Relaxed structures from a DFT study of Mn on Ga's site next to interstitial Be in GaN (P63mc)

They can include metastable forms and reference structures, such as a clean host or a free molecule. Learned potentials proposed many of the starting structures, and made any amorphous part.

A periodic cell (BeGa149MnN150, charge +3, net moment 3 μB), relaxed in DD-r2SCAN (18.4% exact exchange):
301
Lattice="15.8551 0 0 -7.9275 13.7309 0 0 0 15.4707" pbc="T T T"
Ga -0.004 1.833 -0.001
Ga 6.344 1.837 -0.001
Ga 9.516 1.833 0
Ga 12.684 1.831 -0.001
Ga -1.586 4.573 -0.001
Ga 11.097 4.574 0
Ga 9.508 7.318 0.001
Ga 1.591 10.069 -0.001
Ga 7.921 10.068 0.001
Ga 3.174 12.818 0
Ga 6.338 12.817 0
N -0.002 1.832 1.944
N 3.168 1.834 1.944
N 6.346 1.836 1.945
N 9.516 1.834 1.945
N 12.685 1.832 1.944
N -1.586 4.575 1.944
N 1.585 4.577 1.941
N 4.756 4.577 1.943
N 7.928 4.581 1.946
N 11.098 4.579 1.948
N -3.173 7.317 1.943
N 0.001 7.32 1.944
N 3.17 7.323 1.943
N 6.343 7.324 1.948
N -1.579 10.068 1.946
N 1.592 10.071 1.945
N 4.76 10.068 1.946
N -6.349 12.818 1.943
N -3.169 12.823 1.946
N 0.009 12.821 1.942
N 3.175 12.817 1.945
N 6.344 12.815 1.948
N 9.512 7.323 1.952
N -4.757 10.07 1.95
N 7.926 10.069 1.952
Ga -3.164 9.144 2.541
Ga 9.508 9.151 2.55
Ga -4.762 11.912 2.541
Ga -1.573 11.908 2.542
Ga 1.581 0.923 2.567
Ga 4.758 0.934 2.554
Ga 7.934 0.922 2.569
Ga 11.101 0.917 2.573
Ga 14.268 0.918 2.573
Ga 0 3.662 2.571
Ga 3.169 3.667 2.571
Ga 6.342 3.668 2.572
Ga 9.513 3.663 2.572
Ga 12.685 3.66 2.573
Ga -1.582 6.401 2.567
Ga 1.588 6.404 2.571
Ga 4.753 6.406 2.571
Ga 7.923 6.406 2.574
Ga 11.098 6.403 2.57
Ga 0.016 9.147 2.554
Ga 3.176 9.151 2.572
Ga 6.337 9.151 2.574
Ga 1.594 11.903 2.569
Ga 4.757 11.9 2.572
Ga 7.923 11.902 2.57
N 1.584 0.916 4.519
N 4.76 0.937 4.517
N 7.932 0.92 4.519
N 11.101 0.917 4.52
N 14.27 0.913 4.522
N 0 3.662 4.518
N 3.169 3.663 4.521
N 6.344 3.667 4.523
N 9.512 3.666 4.521
N 12.682 3.664 4.522
N -1.586 6.407 4.519
N 1.585 6.406 4.521
N 4.755 6.407 4.52
N 7.93 6.415 4.536
N 11.093 6.416 4.535
N -3.16 9.149 4.505
N 0.02 9.146 4.517
N 3.177 9.153 4.523
N 6.349 9.153 4.536
N 9.516 9.156 4.529
N -4.755 11.913 4.505
N -1.576 11.906 4.507
N 1.591 11.902 4.519
N 4.76 11.898 4.521
N 7.931 11.892 4.535
Ga -4.756 10.07 5.043
Ga -1.547 10.058 5.046
Ga -3.162 12.855 5.046
Ga -0.006 1.835 5.146
Ga 3.162 1.841 5.144
Ga 6.356 1.843 5.144
Ga 9.522 1.836 5.147
Ga 12.684 1.831 5.149
Ga -1.585 4.57 5.146
Ga 1.583 4.576 5.15
Ga 4.754 4.577 5.149
Ga 11.097 4.571 5.147
Ga -3.163 7.311 5.136
Ga 0.004 7.311 5.144
Ga 3.169 7.321 5.149
Ga 9.509 7.323 5.123
Ga 1.602 10.076 5.144
Ga 7.925 10.067 5.123
Ga -6.349 12.829 5.136
Ga 0.02 12.827 5.136
Ga 3.179 12.821 5.147
Ga 6.336 12.818 5.147
Ga 7.929 4.575 5.151
Ga 6.331 7.317 5.153
Ga 4.755 10.072 5.151
Be -3.135 11.006 6.839
N -0.008 1.834 7.094
N 3.178 1.8 7.095
N 6.342 1.808 7.095
N 9.527 1.845 7.095
N 12.686 1.832 7.096
N -1.587 4.569 7.094
N 1.582 4.576 7.098
N 4.753 4.568 7.096
N 7.927 4.582 7.101
N 11.086 4.588 7.097
N -3.172 7.278 7.092
N -0.023 7.346 7.095
N 3.161 7.325 7.096
N 6.329 7.316 7.1
N 9.494 7.395 7.142
N 7.98 10.018 7.142
N 1.565 10.082 7.095
N 4.76 10.067 7.101
N -4.559 10.184 7.064
N -1.714 10.165 7.079
N -3.153 12.657 7.079
N -6.382 12.838 7.092
N 3.19 12.821 7.095
N 6.345 12.8 7.097
N 0.059 12.85 7.091
Ga 4.764 0.92 7.73
Ga 11.106 0.92 7.737
Ga 14.266 0.919 7.736
Ga 1.563 0.95 7.742
Ga 7.958 0.951 7.742
Ga -0.002 3.661 7.734
Ga 3.169 3.658 7.732
Ga 6.333 3.658 7.734
Ga 9.51 3.664 7.74
Ga 12.685 3.657 7.736
Ga -1.567 6.372 7.742
Ga 1.581 6.409 7.732
Ga 4.736 6.396 7.735
Ga 3.163 9.149 7.734
Ga 0.007 9.159 7.73
Mn 9.54 9.17 7.699
Ga 1.631 11.909 7.742
Ga 4.757 11.897 7.74
Ga 7.883 6.395 7.752
Ga 11.111 6.378 7.762
Ga -3.141 8.983 7.85
Ga 6.309 9.122 7.752
Ga 7.908 11.927 7.762
Ga -4.89 12.012 7.85
Ga -1.406 12.004 7.865
N 9.507 9.151 9.566
N 1.581 0.911 9.679
N 4.755 0.893 9.659
N 7.931 0.916 9.681
N 11.098 0.916 9.678
N 14.269 0.913 9.676
N -0.003 3.66 9.675
N 3.167 3.653 9.672
N 6.336 3.654 9.673
N 9.509 3.664 9.679
N 12.681 3.663 9.676
N -1.592 6.406 9.679
N 1.576 6.409 9.672
N 4.748 6.403 9.675
N 7.915 6.402 9.679
N 11.096 6.408 9.685
N -3.169 9.136 9.727
N 6.331 9.146 9.679
N -0.02 9.165 9.659
N 3.161 9.153 9.673
N -4.771 11.912 9.727
N -1.568 11.911 9.737
N 1.588 11.903 9.681
N 4.756 11.897 9.679
N 7.926 11.898 9.685
Ga -0.008 1.836 10.321
Ga 3.167 1.83 10.315
Ga 6.344 1.829 10.317
Ga 9.52 1.835 10.322
Ga 12.683 1.831 10.317
Ga -1.585 4.568 10.321
Ga 1.582 4.575 10.312
Ga 4.749 4.572 10.315
Ga 7.919 4.563 10.321
Ga 11.096 4.561 10.325
Ga -0.003 7.32 10.315
Ga 3.163 7.32 10.315
Ga 6.323 7.313 10.326
Ga 9.497 7.285 10.311
Ga -4.745 10.077 10.327
Ga 1.584 10.072 10.317
Ga 4.74 10.07 10.321
Ga 7.886 10.076 10.311
Ga 3.177 12.82 10.322
Ga 6.326 12.822 10.325
Ga -3.167 7.287 10.364
Ga -1.572 10.068 10.356
Ga -6.372 12.838 10.364
Ga -3.165 12.829 10.356
Ga 0.037 12.837 10.364
N 9.509 7.331 12.24
N -4.77 10.062 12.247
N 7.931 10.062 12.24
N -0.002 1.83 12.258
N 3.171 1.826 12.253
N 6.338 1.827 12.255
N 9.513 1.832 12.26
N 12.684 1.831 12.257
N -1.588 4.577 12.258
N 1.583 4.576 12.252
N 4.754 4.575 12.254
N 7.925 4.576 12.257
N 11.095 4.578 12.26
N -3.174 7.317 12.281
N -0.004 7.327 12.253
N 3.168 7.323 12.254
N 6.337 7.321 12.259
N -1.59 10.07 12.276
N 1.58 10.069 12.255
N 4.754 10.068 12.257
N -6.349 12.817 12.281
N -3.173 12.812 12.276
N 0.006 12.819 12.284
N 3.172 12.816 12.26
N 6.341 12.813 12.26
Ga 1.582 0.926 12.903
Ga 4.755 0.923 12.904
Ga 7.929 0.925 12.904
Ga 11.099 0.916 12.897
Ga 14.267 0.917 12.897
Ga -0.001 3.662 12.894
Ga 3.168 3.662 12.89
Ga 6.337 3.662 12.893
Ga 9.51 3.661 12.898
Ga 12.684 3.66 12.897
Ga -1.579 6.4 12.903
Ga 1.585 6.406 12.89
Ga 4.749 6.404 12.895
Ga 7.918 6.404 12.893
Ga 11.091 6.401 12.901
Ga -3.174 9.148 12.905
Ga 0.005 9.15 12.904
Ga 6.334 9.149 12.893
Ga 9.503 9.149 12.904
Ga 3.168 9.15 12.893
Ga -4.763 11.901 12.905
Ga -1.58 11.904 12.912
Ga 1.594 11.897 12.904
Ga 4.754 11.899 12.898
Ga 7.917 11.898 12.901
N 1.584 0.917 14.841
N 4.756 0.919 14.842
N 7.928 0.92 14.842
N 11.099 0.916 14.838
N 14.269 0.914 14.838
N -0.001 3.662 14.835
N 3.17 3.662 14.833
N 6.341 3.663 14.835
N 9.512 3.664 14.839
N 12.682 3.662 14.838
N -1.585 6.407 14.841
N 1.585 6.407 14.833
N 4.756 6.408 14.837
N 7.927 6.41 14.834
N 11.092 6.408 14.839
N -3.174 9.154 14.843
N 0.002 9.152 14.842
N 3.172 9.153 14.835
N 6.343 9.153 14.834
N 9.51 9.153 14.84
N -4.758 11.898 14.843
N -1.584 11.901 14.848
N 1.589 11.899 14.842
N 4.757 11.899 14.839
N 7.924 11.895 14.839
Ga 3.168 1.837 15.469
Ga 1.584 4.577 15.466
Ga 4.754 4.577 15.468
Ga 7.926 4.577 15.469
Ga -3.172 7.315 15.464
Ga 0.003 7.318 15.469
Ga 3.169 7.322 15.468
Ga 6.339 7.322 15.468
Ga -4.76 10.068 15.468
Ga -1.581 10.068 15.466
Ga 4.755 10.069 15.469
Ga -6.35 12.819 15.464
Ga -3.17 12.821 15.466
Ga 0.008 12.821 15.467

A periodic cell (BeGa149MnN150, charge +2, net moment 4 μB), relaxed in DD-r2SCAN (18.4% exact exchange):
301
Lattice="15.8551 0 0 -7.9275 13.7309 0 0 0 15.4707" pbc="T T T"
Ga 6.343 1.836 -0.001
Ga 9.515 1.833 0.001
Ga 12.683 1.831 -0.002
Ga 11.097 4.574 -0.001
Ga 6.341 7.323 -0.001
Ga 9.508 7.32 0.003
Ga -4.765 10.065 0.001
Ga 1.59 10.068 -0.001
Ga 7.922 10.067 0.003
Ga 3.173 12.817 0.001
Ga 6.338 12.816 0
N -0.002 1.833 1.942
N 3.169 1.835 1.943
N 6.345 1.835 1.944
N 9.515 1.833 1.945
N 12.684 1.831 1.942
N -1.585 4.575 1.942
N 1.586 4.578 1.942
N 4.757 4.579 1.944
N 7.928 4.58 1.945
N 11.098 4.576 1.944
N -3.171 7.316 1.94
N 0.002 7.32 1.943
N 3.172 7.323 1.944
N 6.345 7.325 1.948
N -1.581 10.067 1.945
N 1.591 10.07 1.944
N 4.759 10.069 1.945
N -6.349 12.82 1.94
N -3.171 12.821 1.945
N 0.006 12.82 1.942
N 3.173 12.817 1.945
N 6.341 12.816 1.944
N 9.512 7.324 1.953
N -4.762 10.066 1.954
N 7.927 10.069 1.953
Ga -3.168 9.142 2.544
Ga -4.766 11.909 2.544
Ga -1.577 11.906 2.544
Ga 1.581 0.922 2.569
Ga 4.757 0.932 2.555
Ga 7.932 0.921 2.57
Ga 11.101 0.917 2.574
Ga 14.268 0.918 2.572
Ga 0.001 3.663 2.572
Ga 3.171 3.667 2.573
Ga 6.343 3.668 2.574
Ga 9.513 3.663 2.574
Ga 12.685 3.66 2.572
Ga -1.582 6.401 2.569
Ga 1.59 6.405 2.573
Ga 4.758 6.409 2.575
Ga 7.925 6.406 2.581
Ga 11.098 6.402 2.572
Ga 0.014 9.147 2.555
Ga 9.502 9.148 2.576
Ga 3.176 9.152 2.574
Ga 6.339 9.153 2.581
Ga 1.592 11.902 2.57
Ga 4.757 11.9 2.574
Ga 7.921 11.903 2.572
N 1.585 0.92 4.518
N 4.758 0.936 4.516
N 7.93 0.918 4.519
N 11.1 0.917 4.52
N 14.27 0.919 4.518
N 0.003 3.664 4.518
N 3.172 3.665 4.522
N 6.343 3.664 4.522
N 9.513 3.664 4.52
N 12.687 3.661 4.518
N -1.582 6.406 4.518
N 1.588 6.408 4.522
N 4.76 6.41 4.523
N 7.932 6.41 4.533
N 11.102 6.405 4.523
N -3.161 9.145 4.502
N 0.018 9.146 4.516
N 3.174 9.154 4.522
N 6.346 9.157 4.533
N -4.759 11.914 4.502
N -1.579 11.904 4.507
N 1.589 11.901 4.519
N 4.758 11.9 4.52
N 7.927 11.905 4.523
N 9.507 9.151 4.554
Ga -0.005 1.836 5.148
Ga 3.162 1.842 5.146
Ga 6.354 1.841 5.147
Ga 9.521 1.835 5.149
Ga -1.584 4.57 5.148
Ga -3.166 7.307 5.138
Ga 0.004 7.31 5.146
Ga -4.76 10.068 5.057
Ga -1.552 10.054 5.051
Ga 1.6 10.075 5.147
Ga -6.354 12.829 5.138
Ga 0.016 12.825 5.138
Ga 3.178 12.821 5.149
Ga -3.168 12.853 5.051
Ga 12.685 1.832 5.151
Ga 1.586 4.578 5.151
Ga 4.758 4.58 5.152
Ga 7.929 4.574 5.156
Ga 11.102 4.566 5.151
Ga 3.174 7.323 5.152
Ga 6.342 7.324 5.159
Ga 9.52 7.301 5.164
Ga 4.755 10.073 5.156
Ga 7.912 10.087 5.164
Ga 6.334 12.825 5.151
Be -3.124 11.012 6.843
N -4.53 10.201 7.044
N -0.006 1.84 7.095
N 3.18 1.804 7.096
N 6.338 1.802 7.096
N 9.524 1.838 7.095
N 12.684 1.831 7.096
N 11.106 4.549 7.096
N -1.581 4.568 7.095
N 1.587 4.578 7.099
N 4.756 4.573 7.098
N 7.921 4.562 7.102
N -3.167 7.27 7.091
N -0.019 7.345 7.096
N 3.167 7.326 7.098
N 6.346 7.326 7.104
N 9.542 7.275 7.128
N 1.558 10.08 7.096
N 4.741 10.072 7.102
N 7.9 10.119 7.129
N -1.705 10.164 7.081
N -3.149 12.665 7.081
N -6.387 12.846 7.091
N 0.059 12.85 7.091
N 3.182 12.822 7.095
N 6.322 12.837 7.096
Ga 1.564 0.948 7.741
Ga 4.76 0.909 7.729
Ga 7.955 0.95 7.742
Ga 11.106 0.92 7.735
Ga 14.262 0.928 7.737
Ga 12.69 3.649 7.737
Ga 0.002 3.663 7.735
Ga 3.174 3.661 7.732
Ga 6.334 3.654 7.734
Ga 9.514 3.66 7.736
Ga 11.103 6.348 7.748
Ga -1.569 6.374 7.741
Ga 1.586 6.412 7.732
Ga 4.755 6.407 7.733
Ga 7.919 6.392 7.741
Mn 9.496 9.145 7.698
Ga -0.004 9.161 7.729
Ga 3.161 9.152 7.734
Ga 6.323 9.155 7.742
Ga 1.629 11.908 7.742
Ga 4.755 11.903 7.736
Ga 7.878 11.935 7.749
Ga -3.174 8.981 7.839
Ga -4.908 11.984 7.839
Ga -1.406 12.004 7.866
N 9.493 9.143 9.623
N 1.581 0.915 9.681
N 4.753 0.89 9.661
N 7.928 0.914 9.682
N 11.097 0.915 9.679
N 14.268 0.918 9.68
N 0 3.662 9.677
N 3.169 3.655 9.673
N 6.335 3.65 9.676
N 9.51 3.66 9.679
N 12.685 3.66 9.68
N -1.589 6.405 9.681
N 1.578 6.411 9.673
N 4.75 6.405 9.675
N 7.917 6.397 9.68
N 11.102 6.397 9.686
N -3.178 9.134 9.722
N -0.024 9.164 9.661
N 3.157 9.154 9.676
N 6.327 9.151 9.68
N -4.778 11.905 9.722
N -1.571 11.909 9.738
N 1.584 11.902 9.682
N 4.753 11.899 9.679
N 7.919 11.909 9.686
Ga -0.008 1.836 10.32
Ga 3.167 1.83 10.313
Ga 6.341 1.826 10.316
Ga 9.518 1.834 10.321
Ga 12.683 1.83 10.319
Ga -1.585 4.568 10.32
Ga 1.584 4.577 10.312
Ga 4.753 4.575 10.313
Ga 7.921 4.566 10.316
Ga 11.097 4.561 10.324
Ga -0.003 7.32 10.313
Ga 3.167 7.322 10.313
Ga 6.333 7.318 10.316
Ga 9.503 7.295 10.304
Ga -4.771 10.062 10.325
Ga 1.581 10.071 10.316
Ga 4.743 10.07 10.317
Ga 7.897 10.076 10.305
Ga 3.176 12.819 10.321
Ga 6.327 12.823 10.324
Ga -3.173 7.284 10.356
Ga -1.584 10.063 10.35
Ga -6.377 12.834 10.356
Ga -3.176 12.821 10.35
Ga 0.033 12.835 10.364
N 9.509 7.325 12.245
N 7.926 10.066 12.245
N -0.002 1.831 12.259
N 3.171 1.827 12.253
N 6.337 1.825 12.255
N 9.511 1.83 12.26
N 12.682 1.83 12.26
N -1.587 4.576 12.259
N 1.584 4.577 12.253
N 4.754 4.576 12.254
N 7.924 4.574 12.257
N 11.096 4.574 12.262
N -3.174 7.316 12.279
N -0.004 7.326 12.253
N 3.168 7.323 12.254
N 6.338 7.322 12.256
N -4.77 10.062 12.253
N -1.593 10.068 12.274
N 1.578 10.068 12.255
N 4.751 10.069 12.257
N -6.35 12.817 12.279
N -3.177 12.811 12.274
N 0.003 12.818 12.285
N 3.169 12.815 12.26
N 6.337 12.815 12.262
Ga 1.582 0.924 12.901
Ga 4.753 0.92 12.902
Ga 7.927 0.924 12.904
Ga 11.098 0.915 12.896
Ga 14.267 0.916 12.896
Ga 0 3.662 12.893
Ga 3.17 3.663 12.889
Ga 6.338 3.661 12.892
Ga 9.509 3.66 12.897
Ga 12.683 3.659 12.896
Ga -1.581 6.401 12.9
Ga 1.586 6.407 12.889
Ga 4.753 6.406 12.892
Ga 7.921 6.404 12.89
Ga 11.089 6.4 12.899
Ga -3.179 9.147 12.903
Ga 0.001 9.149 12.902
Ga 9.499 9.146 12.898
Ga 3.168 9.151 12.892
Ga 6.335 9.15 12.89
Ga -4.767 11.897 12.904
Ga -1.585 11.901 12.908
Ga 1.592 11.896 12.904
Ga 4.753 11.898 12.897
Ga 7.916 11.896 12.899
N 1.584 0.918 14.839
N 4.755 0.917 14.841
N 7.926 0.919 14.842
N 11.097 0.915 14.838
N 14.269 0.915 14.838
N 0 3.662 14.835
N 3.17 3.662 14.833
N 6.341 3.662 14.835
N 9.511 3.662 14.838
N 12.683 3.662 14.838
N -1.584 6.406 14.839
N 1.585 6.408 14.833
N 4.756 6.408 14.836
N 7.926 6.408 14.834
N 11.092 6.407 14.839
N -3.177 9.153 14.844
N 0 9.152 14.841
N 3.171 9.153 14.835
N 6.342 9.153 14.835
N 9.508 9.151 14.839
N -4.76 11.896 14.844
N -1.586 11.9 14.847
N 1.588 11.898 14.842
N 4.755 11.899 14.838
N 7.923 11.895 14.839
Ga -0.004 1.833 15.469
Ga 3.168 1.836 15.468
Ga -1.586 4.573 15.469
Ga 1.585 4.577 15.467
Ga 4.755 4.578 15.468
Ga 7.926 4.578 15.469
Ga -3.173 7.315 15.464
Ga 0.002 7.318 15.468
Ga 3.171 7.322 15.468
Ga -1.584 10.067 15.466
Ga 4.756 10.068 15.469
Ga -6.351 12.818 15.464
Ga -3.173 12.819 15.466
Ga 0.006 12.819 15.467

A periodic cell (BeGa149MnN150, charge +1, net moment 5 μB), relaxed in DD-r2SCAN (18.4% exact exchange):
301
Lattice="15.8551 0 0 -7.9275 13.7309 0 0 0 15.4707" pbc="T T T"
Ga 6.352 1.832 0.002
Ga 9.473 1.825 0.009
Ga -3.187 7.36 0.009
Ga 0.015 7.356 0.005
Ga -4.753 10.06 0.002
Ga -1.584 10.074 -0.001
Ga 1.588 10.068 0
Ga -0.003 12.812 -0.001
Ga 3.15 12.786 0.005
Ga 12.517 1.725 0.11
Ga -1.578 4.775 0.11
Mn 0.241 1.691 0.173
N 3.173 1.825 1.946
N 6.344 1.832 1.945
N 9.508 1.829 1.949
N 1.561 4.566 1.928
N 4.749 4.575 1.939
N 7.932 4.576 1.939
N 11.116 4.567 1.928
N -3.172 7.328 1.949
N -0.003 7.326 1.947
N 3.166 7.32 1.939
N 6.341 7.324 1.94
N 9.515 7.32 1.939
N -4.757 10.066 1.945
N -1.585 10.068 1.943
N 1.586 10.069 1.943
N 4.757 10.075 1.939
N 7.926 10.077 1.939
N -6.336 12.816 1.946
N -3.17 12.814 1.941
N 0.001 12.815 1.943
N 3.167 12.816 1.947
N 6.339 12.841 1.928
N 12.66 1.82 1.997
N -1.589 4.603 1.997
N 0.001 1.83 2.144
Ga 1.605 0.904 2.638
Ga 4.76 0.913 2.581
Ga 7.919 0.912 2.585
Ga 11.067 0.899 2.624
Ga 14.269 0.914 2.638
Ga 0 3.663 2.638
Ga 3.164 3.655 2.573
Ga 6.339 3.662 2.575
Ga 9.512 3.66 2.578
Ga 12.682 3.663 2.612
Ga -1.587 6.443 2.624
Ga 1.583 6.404 2.575
Ga 4.755 6.406 2.574
Ga 7.926 6.409 2.576
Ga 11.099 6.409 2.578
Ga -3.173 9.162 2.585
Ga 0.001 9.16 2.583
Ga 3.172 9.153 2.575
Ga 6.342 9.156 2.574
Ga 9.511 9.156 2.575
Ga -4.753 11.898 2.581
Ga -1.586 11.9 2.578
Ga 1.58 11.895 2.583
Ga 4.758 11.904 2.575
Ga 7.93 11.909 2.573
N 4.759 0.915 4.524
N 7.926 0.915 4.525
N 11.088 0.912 4.549
N 3.166 3.663 4.519
N 6.341 3.663 4.518
N 9.514 3.663 4.519
N 12.683 3.662 4.543
N -1.588 6.418 4.549
N 1.585 6.407 4.519
N 4.756 6.408 4.517
N 7.926 6.408 4.518
N 11.098 6.406 4.519
N -3.172 9.155 4.525
N 0 9.155 4.524
N 3.171 9.154 4.518
N 6.341 9.154 4.517
N 9.511 9.153 4.518
N -4.755 11.897 4.524
N -1.585 11.9 4.521
N 1.584 11.899 4.524
N 4.756 11.9 4.519
N 7.924 11.903 4.519
N 1.601 0.906 4.571
N 14.252 0.909 4.57
N -0.003 3.679 4.57
Ga 0.001 1.83 5.161
Ga 3.181 1.834 5.17
Ga 6.341 1.833 5.156
Ga 9.502 1.834 5.167
Ga 12.674 1.829 5.183
Ga -1.589 4.586 5.183
Ga 1.591 4.584 5.173
Ga 4.755 4.578 5.151
Ga 7.925 4.579 5.154
Ga 11.092 4.58 5.165
Ga -3.179 7.33 5.167
Ga 0.007 7.329 5.166
Ga 3.172 7.324 5.153
Ga 6.34 7.324 5.153
Ga 9.509 7.324 5.154
Ga -4.759 10.069 5.156
Ga -1.586 10.071 5.159
Ga 1.587 10.068 5.157
Ga 4.756 10.067 5.153
Ga 7.925 10.069 5.151
Ga -6.34 12.805 5.17
Ga -3.171 12.815 5.156
Ga -0.002 12.814 5.159
Ga 3.169 12.807 5.166
Ga 6.339 12.807 5.173
N 0 1.831 7.11
N 3.177 1.834 7.11
N 6.343 1.833 7.099
N 9.508 1.834 7.106
N 12.678 1.832 7.121
N -1.59 4.581 7.121
N 1.59 4.581 7.113
N 4.758 4.579 7.096
N 7.926 4.578 7.098
N 11.093 4.58 7.106
N -3.176 7.326 7.106
N 0.003 7.326 7.106
N 3.172 7.324 7.098
N 6.341 7.323 7.098
N 9.511 7.323 7.098
N -4.758 10.067 7.099
N -1.586 10.069 7.102
N 1.586 10.069 7.101
N 4.756 10.068 7.098
N 7.926 10.067 7.096
N -6.343 12.808 7.11
N -3.17 12.815 7.099
N 0 12.815 7.102
N 3.17 12.811 7.106
N 6.34 12.809 7.113
Ga 1.589 0.913 7.728
Ga 4.761 0.913 7.733
Ga 7.923 0.914 7.734
Ga 11.089 0.911 7.734
Ga 14.27 0.912 7.732
Ga 0.003 3.662 7.732
Ga 3.177 3.664 7.735
Ga 6.341 3.663 7.731
Ga 9.507 3.663 7.736
Ga 12.677 3.666 7.737
Ga -1.587 6.417 7.734
Ga 1.589 6.413 7.737
Ga 4.757 6.408 7.732
Ga 7.925 6.409 7.732
Ga 11.093 6.412 7.736
Ga -3.173 9.158 7.734
Ga 0 9.157 7.735
Ga 3.172 9.153 7.733
Ga 6.341 9.153 7.732
Ga 9.511 9.154 7.731
Ga -4.753 11.897 7.733
Ga -1.586 11.9 7.734
Ga 1.583 11.898 7.735
Ga 4.754 11.894 7.737
Ga 7.928 11.893 7.735
N 1.591 0.912 9.674
N 4.762 0.912 9.674
N 7.925 0.914 9.678
N 11.089 0.91 9.677
N 14.269 0.912 9.682
N 0.002 3.664 9.682
N 3.175 3.665 9.677
N 6.342 3.663 9.677
N 9.509 3.662 9.682
N 12.677 3.666 9.682
N -1.586 6.418 9.677
N 1.586 6.412 9.682
N 4.756 6.408 9.678
N 7.927 6.408 9.679
N 11.096 6.41 9.682
N -3.171 9.156 9.678
N 0 9.156 9.679
N 3.171 9.153 9.679
N 6.341 9.154 9.678
N 9.512 9.153 9.677
N -4.751 11.897 9.674
N -1.585 11.899 9.678
N 1.583 11.898 9.679
N 4.753 11.897 9.682
N 7.927 11.894 9.677
Ga 0.008 1.826 10.293
Ga 3.179 1.831 10.298
Ga 6.341 1.831 10.309
Ga 9.506 1.83 10.307
Ga 12.674 1.827 10.282
Ga -1.588 4.587 10.282
Ga 1.595 4.582 10.296
Ga 4.759 4.578 10.312
Ga 7.923 4.579 10.311
Ga 11.088 4.582 10.302
Ga -3.174 7.329 10.307
Ga 0.002 7.329 10.309
Ga 3.173 7.325 10.312
Ga 6.341 7.324 10.31
Ga 9.509 7.326 10.311
Ga -4.758 10.069 10.309
Ga -1.586 10.071 10.31
Ga 1.586 10.069 10.31
Ga 4.756 10.066 10.312
Ga 7.927 10.066 10.312
Ga -6.338 12.808 10.298
Ga -3.17 12.815 10.31
Ga -0.002 12.814 10.31
Ga 3.167 12.811 10.309
Ga 6.342 12.805 10.296
N 0.006 1.827 12.249
N 3.186 1.835 12.234
N 12.669 1.831 12.232
N -1.594 4.59 12.232
N -6.339 12.8 12.234
N 6.345 1.833 12.252
N 9.509 1.831 12.254
N 1.596 4.583 12.251
N 4.757 4.578 12.259
N 7.927 4.577 12.259
N 11.09 4.582 12.262
N -3.174 7.326 12.254
N 0.001 7.325 12.256
N 3.17 7.323 12.26
N 6.341 7.323 12.257
N 9.512 7.323 12.259
N -4.757 10.065 12.252
N -1.585 10.069 12.256
N 1.587 10.068 12.255
N 4.756 10.069 12.26
N 7.927 10.068 12.259
N -3.169 12.814 12.255
N 0 12.815 12.256
N 3.17 12.814 12.256
N 6.342 12.803 12.251
Ga 14.259 0.892 12.807
Ga 0.014 3.682 12.807
Ga 12.669 3.67 12.808
Ga 1.617 0.897 12.869
Ga 4.763 0.914 12.886
Ga 7.922 0.912 12.886
Ga 11.084 0.91 12.874
Ga 3.178 3.652 12.883
Ga 6.341 3.66 12.889
Ga 9.504 3.657 12.885
Ga -1.588 6.422 12.874
Ga 1.586 6.414 12.888
Ga 4.757 6.407 12.889
Ga 7.925 6.409 12.888
Ga 11.098 6.418 12.885
Ga -3.172 9.16 12.886
Ga 0.001 9.159 12.886
Ga 3.171 9.154 12.891
Ga 6.342 9.153 12.889
Ga 9.514 9.155 12.889
Ga -4.752 11.895 12.886
Ga -1.586 11.9 12.889
Ga 1.581 11.897 12.886
Ga 4.751 11.896 12.888
Ga 7.939 11.898 12.882
Be -1.536 2.717 14.659
N 1.764 0.812 14.76
N 4.801 0.909 14.829
N 7.922 0.91 14.831
N 11.029 0.885 14.826
N 14.198 1.066 14.791
N -0.167 3.648 14.791
N 3.144 3.649 14.831
N 12.838 3.573 14.824
N 6.344 3.664 14.836
N 9.541 3.655 14.835
N 1.566 6.383 14.837
N 4.753 6.405 14.834
N 7.93 6.406 14.833
N 11.118 6.386 14.835
N -1.594 6.482 14.826
N -3.17 9.161 14.831
N 0.005 9.164 14.832
N 3.174 9.152 14.837
N 6.343 9.158 14.834
N 9.512 9.151 14.836
N -4.729 11.864 14.829
N -1.579 11.896 14.833
N 1.579 11.89 14.832
N 4.768 11.93 14.836
N 7.925 11.929 14.831
Ga 3.22 1.805 15.465
Ga 1.551 4.546 15.46
Ga 4.746 4.575 15.467
Ga 7.931 4.58 15.468
Ga 11.115 4.567 15.467
Ga 3.168 7.314 15.468
Ga 6.34 7.324 15.468
Ga 9.512 7.318 15.468
Ga 4.763 10.077 15.468
Ga 7.924 10.079 15.467
Ga -6.296 12.785 15.465
Ga -3.163 12.81 15.465
Ga 6.352 12.861 15.46
